amorphous oxide with a metal composition of In:Ga:Zn = 1:1:2, O atom (bonded to 2 In and 2 Zn; 2.51 Å from the defect) at an O vacancy (charge +2; the missing O was bonded to 1 In and 3 Zn; nearest metals Zn at 2.0 Å, Zn at 2.0 Å, Zn at 2.3 Å, In at 2.4 Å and In at 3.3 Å); LAK on r2SCAN geometries (remark: such values missed their lab check; a learned potential made the glass; includes a lasting rearrangement of the glass); ¹⁷O quadrupole coupling constant (C_Q) 1.93 MHz
a-InGaZnO4 (cooling rate 270 K/ps), O atom (bonded to 3 In and 1 Zn; 3.05 Å from the defect) at an O vacancy holding one H (charge +1; as H on metal; the missing O was bonded to 2 In and 2 Zn; nearest metals Zn at 1.7 Å, Zn at 2.0 Å, In at 2.1 Å, In at 3.0 Å and In at 3.5 Å); LAK on r2SCAN geometries (remark: such values missed their lab check; a learned potential made the glass); ¹⁷O quadrupole coupling constant (C_Q) -2.56 MHz
amorphous Ga2O3, O atom (bonded to 3 Ga; 3.43 Å from the defect) at interstitial H (charge +1; as a hydroxyl; nearest metals Ga at 2.3 Å, Ga at 2.4 Å, Ga at 2.4 Å, Ga at 2.8 Å and Ga at 3.0 Å); LAK on r2SCAN geometries (remark: such values missed their lab check; a learned potential made the glass); ¹⁷O quadrupole coupling constant (C_Q) 4.02 MHz
amorphous ternary oxide containing indium and zinc in a mole ratio of 1 to 3, O atom (bonded to 4 Zn at 1.98 to 2.01 Å), defect-free, quenched sample 2; r2SCAN with semicore states (remark: such values missed their lab check; a learned potential made the glass); ¹⁷O quadrupole coupling constant (C_Q) 1.76 MHz
amorphous oxide with a metal composition of In:Ga:Zn = 2:2:1, O atom (bonded to 3 In and 1 Ga; 3.79 Å from the defect) at interstitial H (charge -1; as H on metal; nearest metals Zn at 1.9 Å, In at 1.9 Å, In at 2.1 Å, In at 3.2 Å and In at 3.3 Å); r2SCAN meta-GGA (remark: such values missed their lab check; a learned potential made the glass; usually not the lowest form at this charge); ¹⁷O quadrupole coupling constant (C_Q) -2.77 MHz; quadrupolar asymmetry 0.46
amorphous ternary oxide containing indium and gallium in a mole ratio of 1 to 1, O atom (bonded to 1 In and 2 Ga at 1.80 to 2.09 Å), defect-free, quenched sample 1; r2SCAN meta-GGA (remark: such values missed their lab check; a learned potential made the glass); ¹⁷O quadrupole coupling constant (C_Q) 2.96 MHz; quadrupolar asymmetry 0.86
amorphous ternary oxide containing indium and gallium in a mole ratio of 1 to 2, O atom (bonded to 1 In and 3 Ga at 1.86 to 2.16 Å), defect-free, quenched sample 1; r2SCAN meta-GGA (remark: such values missed their lab check; a learned potential made the glass); ¹⁷O quadrupole coupling constant (C_Q) 2.63 MHz; quadrupolar asymmetry 0.69
amorphous oxide with a metal composition of In:Ga:Zn = 1:3:6, O atom (bonded to 4 Zn at 1.92 to 2.02 Å), defect-free, quenched sample 2; r2SCAN meta-GGA (remark: such values missed their lab check; a learned potential made the glass); ¹⁷O quadrupole coupling constant (C_Q) 0.72 MHz; quadrupolar asymmetry 0.70
amorphous oxide with a metal composition of In:Ga:Zn = 3:1:2, O atom (bonded to 3 In and 1 Zn; 2.90 Å from the defect) at an O vacancy holding one H (charge -1; as H on metal; the missing O was bonded to 2 In and 2 Zn; nearest metals In at 1.3 Å, In at 1.7 Å, In at 2.8 Å, Zn at 3.8 Å and Ga at 3.8 Å); LAK on r2SCAN geometries (remark: such values missed their lab check; a learned potential made the glass; metals trap two of the electrons, and in HSE06 such forms are almost never as stable as charge +1; the sign means little, as η is near 1); ¹⁷O quadrupole coupling constant (C_Q) 3.10 MHz
amorphous oxide with a metal composition of In:Ga:Zn = 2:1:3, O atom (bonded to 1 In, 1 Ga and 2 Zn; 3.46 Å from the defect) at an O vacancy holding one H (charge +1; as H on metal; the missing O was bonded to 1 In, 1 Ga and 2 Zn; nearest metals Ga at 1.8 Å, Zn at 2.0 Å, Zn at 2.4 Å, In at 2.6 Å and Zn at 3.5 Å); LAK on r2SCAN geometries (remark: such values missed their lab check; a learned potential made the glass); ¹⁷O quadrupole coupling constant (C_Q) 1.67 MHz
amorphous ternary oxide containing indium and gallium in a mole ratio of 3 to 1, O atom (bonded to 4 In at 2.03 to 2.50 Å), defect-free, quenched sample 3; r2SCAN meta-GGA (remark: such values missed their lab check; a learned potential made the glass); ¹⁷O quadrupole coupling constant (C_Q) 3.44 MHz; quadrupolar asymmetry 0.28
amorphous Ga-Zn oxide (Ga:Zn = 5:1), O atom (bonded to 3 Ga; 3.37 Å from the defect) at an O vacancy holding two H (charge 0; as two H on metals; the missing O was bonded to 2 Ga and 2 Zn; nearest metals Zn at 1.8 Å, Ga at 2.0 Å, Ga at 2.1 Å, Zn at 2.3 Å and Ga at 3.3 Å); HSE06 on r2SCAN geometries (remark: such values missed their lab check; a learned potential made the glass); ¹⁷O quadrupole coupling constant (C_Q) 5.91 MHz
amorphous In-Ga-Zn oxide (In:Ga:Zn = 2:1:1), O atom (bonded to 2 In and 1 Ga; 4.00 Å from the defect) at interstitial H (charge -1; as H on metal; nearest metals In at 1.9 Å, In at 1.9 Å, In at 2.9 Å, Zn at 3.3 Å and Ga at 3.4 Å); HSE06 on r2SCAN geometries (remark: such values missed their lab check; a learned potential made the glass; usually not the lowest form at this charge); ¹⁷O quadrupole coupling constant (C_Q) 5.30 MHz
amorphous In-Ga-Zn oxide (In:Ga:Zn = 5:1:6), O atom (bonded to 4 In; 2.68 Å from the defect) at an O vacancy (charge 0; the missing O was bonded to 3 In and 1 Zn; nearest metals In at 1.5 Å, Zn at 1.8 Å, In at 2.3 Å, In at 2.9 Å and Zn at 3.3 Å); LAK on r2SCAN geometries (remark: such values missed their lab check; a learned potential made the glass); ¹⁷O quadrupole coupling constant (C_Q) 2.24 MHz
amorphous oxide with a metal composition of In:Ga:Zn = 4:1:1, O atom (bonded to 3 In and 1 Ga; 2.79 Å from the defect) at an O vacancy (charge 0; the missing O was bonded to 4 In; nearest metals In at 1.7 Å, In at 1.9 Å, In at 2.4 Å, In at 2.7 Å and In at 3.5 Å); HSE06 on r2SCAN geometries (remark: such values missed their lab check; a learned potential made the glass); ¹⁷O quadrupole coupling constant (C_Q) 4.30 MHz
amorphous ternary oxide containing indium and gallium in a mole ratio of 1 to 5, O atom (bonded to 3 Ga; 2.87 Å from the defect) at an O vacancy (charge 0; the missing O was bonded to 1 In and 3 Ga; nearest metals Ga at 1.3 Å, In at 2.2 Å, Ga at 2.4 Å, Ga at 3.0 Å and In at 3.5 Å); HSE06 on r2SCAN geometries (remark: such values missed their lab check; a learned potential made the glass); ¹⁷O quadrupole coupling constant (C_Q) 6.02 MHz
amorphous Ga-Zn oxide (Ga:Zn = 2:1), O atom (bonded to 3 Ga; 2.66 Å from the defect) at an O vacancy holding two H (charge +2; as one H on metal and a hydroxyl; the missing O was bonded to 3 Ga; nearest metals Ga at 1.6 Å, Ga at 2.0 Å, Ga at 2.3 Å, Zn at 3.1 Å and Ga at 3.2 Å); r2SCAN meta-GGA (remark: such values missed their lab check; a learned potential made the glass); ¹⁷O quadrupole coupling constant (C_Q) 5.95 MHz; quadrupolar asymmetry 0.36
amorphous In-Ga-Zn oxide (In:Ga:Zn = 1:1:4), O atom (bonded to 1 In and 3 Zn at 2.01 to 2.12 Å), defect-free, quenched sample 2; r2SCAN meta-GGA (remark: such values missed their lab check; a learned potential made the glass); ¹⁷O quadrupole coupling constant (C_Q) 2.87 MHz; quadrupolar asymmetry 0.47
amorphous oxide with a metal composition of In:Ga:Zn = 2:1:2, O atom (bonded to 2 In, 1 Ga and 1 Zn at 2.01 to 2.20 Å), defect-free, quenched sample 2; HSE06 on r2SCAN geometries (remark: such values missed their lab check; a learned potential made the glass); ¹⁷O quadrupole coupling constant (C_Q) 1.83 MHz
amorphous oxide with a metal composition of In:Ga:Zn = 10:1:1, O atom (bonded to 3 In; 2.63 Å from the defect) at interstitial H (charge -1; as H on metal; nearest metals In at 1.8 Å, In at 2.1 Å, In at 2.8 Å, In at 2.8 Å and In at 2.8 Å); LAK on r2SCAN geometries (remark: such values missed their lab check; a learned potential made the glass; usually not the lowest form at this charge; the sign means little, as η is near 1); ¹⁷O quadrupole coupling constant (C_Q) -4.28 MHz